Simulation summary

HSE06 gives H6 Ir1 Na2 O6 (P1̄) a magnitude of the largest Ir magnetic moment within atomic spheres of 0.53 Bohr magnetons.
HSE06 gives dicobalt nitride (Pnnm) a calculated smallest direct gap of 0.61 eV.
r²SCAN+U gives Na2FeO4 (Cmcm) a largest magnetic moment from the spin density integrated over an atomic sphere of 1.40 Bohr magnetons.
r2SCAN predicts that NiGa2S4 (C2) has a nickel electric field gradient (V_zz) of 6.85 ×10²¹ V/m², a η_Q(Ni) of 0.72, a magnitude of e²qQ/h at the Ni site of 26.8 MHz and a highest-frequency Ni NQR line of 14.5 MHz.
r2SCAN gives Al5 Sr2 Zn12 (R3̄m) a cell volume per atom of 17.0 Å^3/atom.
r²SCAN+rVV10 gives Cs1 In1 Pb1 Se3 (Cmcm) an indium electric field gradient (V_zz) of -12.3 ×10²¹ V/m², a η_Q(In) of 0.35, a magnitude of e²qQ/h at the In site of 230 MHz and a highest-frequency In NQR line of 38.0 MHz.
r2SCAN predicts that Cs1 F4 Lu1 (Cmcm) has an electron effective mass m* of 0.55 m₀.
r²SCAN+rVV10 gives As1 Ba2 Ga1 Ge1 (Pmmn) an E_F-referenced center of mass of the occupied As 4p partial DOS of -1.73 eV.
r2SCAN predicts that Ge1 N1 O1 Rb1 (Pca2₁) has an electron effective mass along the c axis of 0.27 m₀, an electron effective mass along a of 0.32 m₀ and an effective mass of electrons along the crystallographic b axis of 0.52 m₀.
r2SCAN predicts that Mn4 Zn1 Zr5 (P4/mmm) has a formation energy of -0.06 eV/atom.
r²SCAN+rVV10 predicts that Ba8 Bi4 H2 O1 (I4/mmm) has an oxygen electric field gradient (V_zz) of 5.75 ×10²¹ V/m², a η_Q(O) of 0.00, a magnitude of e²qQ/h at the O site of 3.56 MHz, a highest-frequency O NQR line of 1.07 MHz, a hydrogen electric field gradient (V_zz) of -0.046 ×10²¹ V/m² and a η_Q(H) of 0.00.
r²SCAN+U gives Mn1 O6 Pa1 Ra2 (I4/mmm) a Néel transition temperature of 2.5 K, a T_ord (mean field) of 10 K and a paramagnetic Curie temperature θ_p of -21 K.
r2SCAN gives Ni2BiTe (Pbcm) a bulk resistivity times mean free path along the axis where the product is largest of 16.2 ×10⁻¹⁶ Ω m².
r2SCAN gives Mg1 Ni14 V1 (P4/mmm) a V 3d orbital occupancy per atom of 3.9, an E_F-referenced center of mass of the occupied V 3d partial DOS of -2.63 eV, a Ni 3d orbital occupancy per atom of 8.8 and an E_F-referenced center of mass of the occupied Ni 3d partial DOS of -2.25 eV.
r2SCAN predicts that Ag1 Ca2 In3 (Pmm2) has an unscreened free-carrier plasma energy ħω_p of 5.01 eV, a minimum principal-axis bare plasma energy ħω_p,min of 3.26 eV, a first (lowest) plasmon energy of 11.09 eV, a −ε′/ε″ (633 nm) of 0.48, a fraction of incident sunlight absorbed by an opaque specimen of 36 % and a luminous transmittance of a 10 nm thick film of 28 %.
r²SCAN shifted to the HSE06 gap predicts that Ba4 C2 Cu1 Li1 O10 (I4̄2m) has a RI (long-wavelength limit) of 1.88, an ε_∞ of 3.53, a n at 589 nm of 1.93, a long-wavelength refractive-index anisotropy of 0.099, a birefringence (λ = 589 nm) of 0.143 and an Abbe number V_d of 20.
r²SCAN+U predicts that Ba2Sr2Fe4O11 (Cmmm) has a DOS at the Fermi level of 0.093 per eV per atom.
r2SCAN predicts that B2 Nb3 Sn1 (P6₃/mmc) has a formation energy of -0.56 eV/atom.
r2SCAN predicts that copper(I) hexafluoroarsenate (C2/m) has a volumetric mass density of 3.83 g/cm3.
r2SCAN predicts that Au1 Nb5 Pd4 (P4/mmm) has a width of the hyperbolic frequency range of 0.00 eV and a mean interband ε″ (800–2500 nm) of 50.
r²SCAN+U+rVV10 gives Cl4 Cs1 Fe1 Rb1 (P1̄) a formation energy of -1.84 eV/atom.
r²SCAN+rVV10 predicts that Tb2SnI2 (R-3m) has a tin electric field gradient (V_zz) of -0.71 ×10²¹ V/m², a η_Q(Sn) of 0.00, an iodine electric field gradient (V_zz) of -2.39 ×10²¹ V/m², a η_Q(I) of 0.00, a magnitude of e²qQ/h at the I site of 39.8 MHz and a highest-frequency I NQR line of 12.0 MHz.
r2SCAN predicts that Co2 Cr1 Ti3 (P4/mmm) has an interband ε_2 at 3 eV of 28 and an interband ε_2 at 5 eV of 8.7.
r²SCAN+rVV10 predicts that Cl2 In2 N1 (C2/m) has a ΔE_hull of 97 meV per atom, a cohesion energy of 3.30 eV/atom and a volumetric mass density of 3.84 g/cm3.